Calculated properties

Q: What does hybrid DFT (HSE06) give for the (11-20) facet of MgLa2MnO6 [R-3] (thickness t = 8.2 Å)?
A: The calculated energy band gap is 3.1 eV.